gas-phase abstraction from SiH3N(CH3)2 by CF3 to form SiH2N(CH3)2 and CHF3; transition-state theory with Eckart tunneling on ωB97M-V//ωB97X-D3(BJ); log10 of the ratio of reaction rate to collision rate at 100 °C in the high-pressure limit -6.0; log10 of the ratio of reaction rate to collision rate at 200 °C in the high-pressure limit -5.8; log10 of the ratio of reaction rate to collision rate at 300 °C in the high-pressure limit -5.6; log10 of the ratio of reaction rate to collision rate at 400 °C in the high-pressure limit -5.4
gas-phase protolysis Pt(CH3)2(cod) + HN(CH3)2 → Pt(N(CH3)2)(CH3)(cod) + CH4, cod: 1,5-cyclooctadiene; transition-state theory with Eckart tunneling on ωB97M-V//ωB97X-D3(BJ) (remark: this method missed its lab check on rates); log10 of the ratio of reaction rate to collision rate at 100 °C in the high-pressure limit -27.6; log10 of the ratio of reaction rate to collision rate at 200 °C in the high-pressure limit -23.4; log10 of the ratio of reaction rate to collision rate at 300 °C in the high-pressure limit -20.5; log10 of the ratio of reaction rate to collision rate at 400 °C in the high-pressure limit -18.4
silyl-transfer reaction GeCl4 + Si2Cl6 → GeCl3SiCl3 + SiCl4 in the gas phase; transition-state theory with Eckart tunneling on ωB97M-V//ωB97X-D3(BJ) (remark: not checked against measurements); log10 of the ratio of reaction rate to collision rate at 100 °C in the high-pressure limit -47.8; log10 of the ratio of reaction rate to collision rate at 200 °C in the high-pressure limit -38.9; log10 of the ratio of reaction rate to collision rate at 300 °C in the high-pressure limit -33.1; log10 of the ratio of reaction rate to collision rate at 400 °C in the high-pressure limit -28.9
ligand redistribution Rh(CH2CHCH2)(CO)2(g) + SiCl(CH3)3(g) → RhCl(CO)2(g) + Si(CH2CHCH2)(CH3)3(g); transition-state theory with Eckart tunneling on ωB97M-V//ωB97X-D3(BJ) (remark: not checked against measurements); log10 of the ratio of reaction rate to collision rate at 100 °C in the high-pressure limit -22.9; log10 of the ratio of reaction rate to collision rate at 200 °C in the high-pressure limit -19.5; log10 of the ratio of reaction rate to collision rate at 300 °C in the high-pressure limit -17.3; log10 of the ratio of reaction rate to collision rate at 400 °C in the high-pressure limit -15.7
ligand redistribution TaH(CH3)2Cl2(g) + BH3(g) → TaH2(CH3)Cl2(g) + BH2CH3(g); transition-state theory with Eckart tunneling on ωB97M-V//ωB97X-D3(BJ) (remark: not checked against measurements; in ωB97M-V at 300 °C it's limited by collisions, so only an upper bound; overstated, as the saddle lies below the reactants; the pair may be trapped as a complex); log10 of the ratio of reaction rate to collision rate at 100 °C in the high-pressure limit 0.0; log10 of the ratio of reaction rate to collision rate at 200 °C in the high-pressure limit 0.0; log10 of the ratio of reaction rate to collision rate at 300 °C in the high-pressure limit 0.0; log10 of the ratio of reaction rate to collision rate at 400 °C in the high-pressure limit 0.0
ligand redistribution Ti(CH3)Cl3(g) + AlH(CH3)2(g) → TiHCl3(g) + Al(CH3)3(g); transition-state theory with Eckart tunneling on ωB97M-V//ωB97X-D3(BJ) (remark: not checked against measurements; overstated, as the saddle lies below the reactants); log10 of the ratio of reaction rate to collision rate at 100 °C in the high-pressure limit -5.8; log10 of the ratio of reaction rate to collision rate at 200 °C in the high-pressure limit -5.9; log10 of the ratio of reaction rate to collision rate at 300 °C in the high-pressure limit -6.0; log10 of the ratio of reaction rate to collision rate at 400 °C in the high-pressure limit -6.0
gas-phase ligand exchange Co(acac)2 + SiH(CH3)3 → CoH(acac) + Si(CH3)3(OC(CH3)(CHC(CH3)(O))), acac: acetylacetonate; transition-state theory with Eckart tunneling on ωB97M-V//ωB97X-D3(BJ) (remark: not checked against measurements); log10 of the ratio of reaction rate to collision rate at 100 °C in the high-pressure limit -18.1; log10 of the ratio of reaction rate to collision rate at 200 °C in the high-pressure limit -15.6; log10 of the ratio of reaction rate to collision rate at 300 °C in the high-pressure limit -13.9; log10 of the ratio of reaction rate to collision rate at 400 °C in the high-pressure limit -12.7
the gas-phase protolysis Ni(Me-amd)2 + HCOOH → Ni(Me-amd)(HCOO) + HMe-amd, HMe-amd: N,N'-dimethylacetamidine, Me-amd: N,N'-dimethylacetamidinate; transition-state theory with Eckart tunneling on ωB97M-V//ωB97X-D3(BJ) (remark: this method missed its lab check on rates; spin-contaminated; overstated, as the saddle lies below the reactants); log10 of the ratio of reaction rate to collision rate at 100 °C in the high-pressure limit -0.6; log10 of the ratio of reaction rate to collision rate at 200 °C in the high-pressure limit -1.6; log10 of the ratio of reaction rate to collision rate at 300 °C in the high-pressure limit -2.3; log10 of the ratio of reaction rate to collision rate at 400 °C in the high-pressure limit -2.7
ligand redistribution SiBr4(g) + SiCl4(g) → SiBr3Cl(g) + SiBrCl3(g); transition-state theory with Eckart tunneling on ωB97M-V//ωB97X-D3(BJ) (remark: not checked against measurements); log10 of the ratio of reaction rate to collision rate at 100 °C in the high-pressure limit -35.2; log10 of the ratio of reaction rate to collision rate at 200 °C in the high-pressure limit -28.8; log10 of the ratio of reaction rate to collision rate at 300 °C in the high-pressure limit -24.7; log10 of the ratio of reaction rate to collision rate at 400 °C in the high-pressure limit -21.8
gas-phase reaction Nb(CH3)3Cl2 + CH3OH → Nb(CH3O)(CH3)2Cl2 + CH4; transition-state theory with Eckart tunneling on ωB97M-V//ωB97X-D3(BJ) (remark: this method missed its lab check on rates); log10 of the ratio of reaction rate to collision rate at 100 °C in the high-pressure limit -10.3; log10 of the ratio of reaction rate to collision rate at 200 °C in the high-pressure limit -9.4; log10 of the ratio of reaction rate to collision rate at 300 °C in the high-pressure limit -8.7; log10 of the ratio of reaction rate to collision rate at 400 °C in the high-pressure limit -8.2
the gas-phase ligand exchange Co(tmeda)Cl2 + SiH2I2 → Co(tmeda)ClI + SiH2ClI, tmeda: tetramethylethylenediamine; transition-state theory with Eckart tunneling on ωB97M-V//ωB97X-D3(BJ) (remark: not checked against measurements); log10 of the ratio of reaction rate to collision rate at 100 °C in the high-pressure limit -13.2; log10 of the ratio of reaction rate to collision rate at 200 °C in the high-pressure limit -11.9; log10 of the ratio of reaction rate to collision rate at 300 °C in the high-pressure limit -11.0; log10 of the ratio of reaction rate to collision rate at 400 °C in the high-pressure limit -10.4
abstraction reaction Pt(CH3)2(CO)2 + O → Pt(CH2)(CH3)(CO)2 + OH in the gas phase; transition-state theory with Eckart tunneling on ωB97M-V//ωB97X-D3(BJ) (remark: not checked against measurements); log10 of the ratio of reaction rate to collision rate at 100 °C in the high-pressure limit -3.7; log10 of the ratio of reaction rate to collision rate at 200 °C in the high-pressure limit -3.6; log10 of the ratio of reaction rate to collision rate at 300 °C in the high-pressure limit -3.4; log10 of the ratio of reaction rate to collision rate at 400 °C in the high-pressure limit -3.3
homogeneous gas reaction in which IrH(PF3)3 oxidatively adds CH3CH2I to afford IrH(C2H5)I(PF3)3; transition-state theory with Eckart tunneling on ωB97M-V//ωB97X-D3(BJ) (remark: this method missed its lab check on rates; may be far slower at low pressure; backside and radical paths weren't searched); log10 of the ratio of reaction rate to collision rate at 100 °C in the high-pressure limit -16.4; log10 of the ratio of reaction rate to collision rate at 200 °C in the high-pressure limit -14.4; log10 of the ratio of reaction rate to collision rate at 300 °C in the high-pressure limit -13.1; log10 of the ratio of reaction rate to collision rate at 400 °C in the high-pressure limit -12.2
the gas-phase abstraction Ta((CH3)3CN)(N(CH3)2)3 + CH3 → Ta(CH3C(CH2)(CH3)N)(N(CH3)2)3 + CH4; transition-state theory with Eckart tunneling on ωB97M-V//ωB97X-D3(BJ) (remark: not checked against measurements); log10 of the ratio of reaction rate to collision rate at 100 °C in the high-pressure limit -10.2; log10 of the ratio of reaction rate to collision rate at 200 °C in the high-pressure limit -9.1; log10 of the ratio of reaction rate to collision rate at 300 °C in the high-pressure limit -8.2; log10 of the ratio of reaction rate to collision rate at 400 °C in the high-pressure limit -7.6
gas-phase reaction TaBr3I2 + HI → TaBr2I3 + HBr; transition-state theory with Eckart tunneling on ωB97M-V//ωB97X-D3(BJ) (remark: this method missed its lab check on rates); log10 of the ratio of reaction rate to collision rate at 100 °C in the high-pressure limit -8.9; log10 of the ratio of reaction rate to collision rate at 200 °C in the high-pressure limit -8.0; log10 of the ratio of reaction rate to collision rate at 300 °C in the high-pressure limit -7.4; log10 of the ratio of reaction rate to collision rate at 400 °C in the high-pressure limit -6.9
homogeneous gas reaction in which RhH(CO)3 oxidatively adds HF to afford RhH2F(CO)3; transition-state theory with Eckart tunneling on ωB97M-V//ωB97X-D3(BJ) (remark: this method missed its lab check on rates; may be far slower at low pressure); log10 of the ratio of reaction rate to collision rate at 100 °C in the high-pressure limit -22.4; log10 of the ratio of reaction rate to collision rate at 200 °C in the high-pressure limit -18.5; log10 of the ratio of reaction rate to collision rate at 300 °C in the high-pressure limit -16.0; log10 of the ratio of reaction rate to collision rate at 400 °C in the high-pressure limit -14.2
WOF4(g) + HN(CH3)2(g) → WO(N(CH3)2)F3(g) + HF(g); transition-state theory with Eckart tunneling on ωB97M-V//ωB97X-D3(BJ) (remark: this method missed its lab check on rates); log10 of the ratio of reaction rate to collision rate at 100 °C in the high-pressure limit -8.3; log10 of the ratio of reaction rate to collision rate at 200 °C in the high-pressure limit -7.5; log10 of the ratio of reaction rate to collision rate at 300 °C in the high-pressure limit -7.0; log10 of the ratio of reaction rate to collision rate at 400 °C in the high-pressure limit -6.6
gas-phase reaction MoH2Cp2 + Si(OH)(NH2)3 → MoH2(OSi(NH2)3)Cp + CpH, second reactant: a molecular model of a silanol on nitride; surface modeled: silicon nitride; transition-state theory with Eckart tunneling on ωB97M-V//ωB97X-D3(BJ) (remark: not checked against measurements; another of the model's groups binds in the highest saddle, which may lie too low; part of the path wasn't followed, so the barrier may be higher); log10 of the ratio of reaction rate to collision rate at 100 °C in the high-pressure limit -28.0; log10 of the ratio of reaction rate to collision rate at 200 °C in the high-pressure limit -23.6; log10 of the ratio of reaction rate to collision rate at 300 °C in the high-pressure limit -20.7; log10 of the ratio of reaction rate to collision rate at 400 °C in the high-pressure limit -18.7
gas-phase ligand exchange Co(acac)2 + SiH2I2 → Co(acac)I + SiH2IOC(CH3)(CHC(CH3)(O)), acac: acetylacetonate; transition-state theory with Eckart tunneling on ωB97M-V//ωB97X-D3(BJ) (remark: not checked against measurements); log10 of the ratio of reaction rate to collision rate at 100 °C in the high-pressure limit -8.2; log10 of the ratio of reaction rate to collision rate at 200 °C in the high-pressure limit -7.9; log10 of the ratio of reaction rate to collision rate at 300 °C in the high-pressure limit -7.7; log10 of the ratio of reaction rate to collision rate at 400 °C in the high-pressure limit -7.5
vapor-phase conversion of MoF5 to Mo((CH3)3CNH)F4 by protonolysis with (CH3)3CNH2 (byproduct HF); transition-state theory with Eckart tunneling on ωB97M-V//ωB97X-D3(BJ) (remark: this method missed its lab check on rates; overstated, as the saddle lies below the reactants); log10 of the ratio of reaction rate to collision rate at 100 °C in the high-pressure limit -4.6; log10 of the ratio of reaction rate to collision rate at 200 °C in the high-pressure limit -5.0; log10 of the ratio of reaction rate to collision rate at 300 °C in the high-pressure limit -5.2; log10 of the ratio of reaction rate to collision rate at 400 °C in the high-pressure limit -5.3
gas-phase reaction MoO2(acac)2 + cyclo[NHSiH2NHSiH2] → MoO2(NHSiH2NHSiH2OC(CH3)(CHC(O)(CH3)))(acac), second reactant: a molecular model of a silazane ring of two Si; surface modeled: silicon nitride; acac: acetylacetonate; transition-state theory with Eckart tunneling on ωB97M-V//ωB97X-D3(BJ) (ωB97X-V for some structures) (remark: not checked against measurements; another of the model's groups binds in the highest saddle, which may lie too low; a structure keeps a stray imaginary mode; part of the path wasn't followed, so the barrier may be higher); log10 of the ratio of reaction rate to collision rate at 100 °C in the high-pressure limit -10.6; log10 of the ratio of reaction rate to collision rate at 200 °C in the high-pressure limit -9.8; log10 of the ratio of reaction rate to collision rate at 300 °C in the high-pressure limit -9.4; log10 of the ratio of reaction rate to collision rate at 400 °C in the high-pressure limit -9.0
gas-phase oxidative addition RhCp + HF → RhHCpF; transition-state theory with Eckart tunneling on ωB97M-V//ωB97X-D3(BJ) (remark: this method missed its lab check on rates; needs a change of spin, so may be far slower; may be far slower at low pressure); log₁₀ reaction probability per collision (100 °C, singlet surface, high-pressure limit) -8.0; log₁₀ reaction probability per collision (200 °C, singlet surface, high-pressure limit) -7.1; log₁₀ reaction probability per collision (300 °C, singlet surface, high-pressure limit) -6.5; log₁₀ reaction probability per collision (400 °C, singlet surface, high-pressure limit) -6.0
the gas-phase protolysis ReCl5 + HN(CH3)2 → Re(N(CH3)2)Cl4 + HCl; transition-state theory with Eckart tunneling on ωB97M-V//ωB97X-D3(BJ) (remark: this method missed its lab check on rates; strong spin-orbit coupling is left out); log10 of the ratio of reaction rate to collision rate at 100 °C in the high-pressure limit -6.7; log10 of the ratio of reaction rate to collision rate at 200 °C in the high-pressure limit -6.4; log10 of the ratio of reaction rate to collision rate at 300 °C in the high-pressure limit -6.1; log10 of the ratio of reaction rate to collision rate at 400 °C in the high-pressure limit -5.9
gas-phase reaction WH2Br3 + H2 → WH3Br2 + HBr; transition-state theory with Eckart tunneling on ωB97M-V//ωB97X-D3(BJ) (remark: this method missed its lab check on rates; strong spin-orbit coupling is left out); log10 of the ratio of reaction rate to collision rate at 100 °C in the high-pressure limit -17.9; log10 of the ratio of reaction rate to collision rate at 200 °C in the high-pressure limit -14.8; log10 of the ratio of reaction rate to collision rate at 300 °C in the high-pressure limit -12.8; log10 of the ratio of reaction rate to collision rate at 400 °C in the high-pressure limit -11.4